Crystal, Symmetry, System, Functional, Remark, Surface energy [J/m2]
Sc5AuAl4, "P4/mmm, no. 123", "(110) face, 7.1 Å film", HSEsol, doubtful: it includes the strain energy of another functional's geometry, 1.49
InGaAlP3, Cc, "(010) surface, 17.8 Å film", WC, doubtful: it includes the strain energy of another functional's geometry, 0.92
Mg3TiNi4, "P4/mmm, no. 123", "(110) face, 4.2 Å film", GGA-PBEsol, -, 1.34
BaBePH, "P3m1, no. 156", "(11-20) face, 6.0 Å film", rVV10+SOC, -, 0.72
W4Mo5, "I4/mmm, no. 139", "(110) face, 6.7 Å film", r²SCAN, -, 3.28
In3Cu2Co2Sb3, "P3m1, no. 156", "(11-20) face, 4.1 Å film", MACE-MPA-0 (machine-learned potential), -, 0.54
Ag2BiSbSe4, "Imma, no. 74", "(110) face, 8.6 Å film", r²SCAN, -, 0.26
IrGa2, P-62m, "(10-10) surface, 18.4 Å film", GAM, doubtful: it includes the strain energy of another functional's geometry, 1.46